compound & case & functional & remark & enthalpy change of the reaction at 298 K [eV] \\
\hline
the reaction Co(CH2CHCH2)(CO)3(g) + 2 SiCl4(g) + 3 H2(g) → CoSi2(s) + 3/2 C2H2(g) + 3 CO(g) + 8 HCl(g) & - & ωB97M-V with measured sublimation enthalpies and rev-vdW-DF2's formation energy of the solid & this method missed its lab check & 7.80 \\
the reaction WOCl4(g) + 1/2 (CH3)2NNH2(g) → W(s) + CO(g) + 1/2 N2(g) + 4 HCl(g) & - & CCSD(T) with measured sublimation enthalpies & - & 1.52 \\
rhodium deposition via Rh(CH$_{2}$CHCH$_{2}$)(CO)$_{2}$(g) + 4 O$_{2}$(g) → Rh(s) + 5 CO$_{2}$(g) + 5/2 H$_{2}$(g) & - & CCSD(T) with measured sublimation enthalpies & - & -18.14 \\
overall reaction 5 TiCl$_{4}$(g) + 16 SiH$_{2}$Cl$_{2}$(g) ⟶ Ti$_{5}$Si$_{3}$(s) + 13 SiCl$_{4}$(g) + 16 H$_{2}$(g) & - & ωB97M-V with measured sublimation enthalpies and rev-vdW-DF2's formation energy of the solid & this method missed its lab check & -4.52 \\
reaction Ir(hfac)(CO)2(g) + 3/4 AlH3(N(CH3)3)(g) → Ir(s) + 3/4 AlH2(hfac)(g) + 1/2 CF3CHO(g) + 3/4 N(CH3)3(g) + 1/8 C2H4(g) + 2 CO(g) & hfac: hexafluoroacetylacetonate & CCSD(T) with measured sublimation enthalpies & - & 0.23 \\
Ni(s) growth from the gas-phase reactants Ni(CH$_{2}$CHCH$_{2}$)$_{2}$ + 7 H$_{2}$ with 6 CH$_{4}$ as the gaseous by-product & - & ωB97M(2) with measured sublimation enthalpies & the same calculation in ωB97M-V missed its lab check & -5.78 \\
reaction MoI$_{4}$(g) + 12 SiHCl$_{3}$(g) → MoSi$_{2}$(s) + 6 SiCl$_{4}$(g) + 4 SiCl$_{3}$I(g) + 6 H$_{2}$(g) & - & CCSD(T) with measured sublimation enthalpies and rev-vdW-DF2's formation energy of the solid & - & -3.83 \\
reaction Ti(CH3CH(CH3)O)4(g) + 2 SiH4(g) → TiSi2(s) + 3 CH3C(CH3)O(g) + C2H2(g) + CO(g) + 8 H2(g) & - & ωB97M-V with measured sublimation enthalpies and rev-vdW-DF2's formation energy of the solid & this method missed its lab check & 7.70 \\
reaction MoCp2Cl2(g) + 5/3 O2(g) → Mo(s) + 4/3 CpH(g) + 10/3 CO(g) + 2 HCl(g) & - & CCSD(T) with measured sublimation enthalpies & - & -4.02 \\
reaction Ru(CH3)Cp(CO)2(g) + 23/4 NH3(g) → Ru(s) + 23/4 HCN(g) + 2 CO(g) + 37/4 H2(g) + 1/4 CH4(g) & - & ωB97M(2) with measured sublimation enthalpies & the same calculation in ωB97M-V missed its lab check & 10.83 \\
reaction Co(CH2CHCH2)(CO)3(g) + 1/2 CH3CH2OH(g) → Co(s) + 3/2 CH2CCH2(g) + 1/2 CH3CHO(g) + 3/2 CO2(g) & - & ωB97M-V with measured sublimation enthalpies & this method missed its lab check & -0.06 \\
the reaction Ni(dmap)2(g) + 3/2 [Al(CH3)2Cl]2(g) → NiAl(s) + 1/2 Al(dmap)(CH3)2(g) + 3/2 Al(dmap)Cl2(g) + 5 CH3(g) & dmap: 1-dimethylamino-2-propoxide & CCSD(T) with measured sublimation enthalpies and rev-vdW-DF2's formation energy of the solid & - & 5.24 \\